We ran DFT-HSE06 on monoclinic Hf(SeO3)2 (hafnium selenite) (P21/c) and found that its computed least direct gap is 5.69 eV.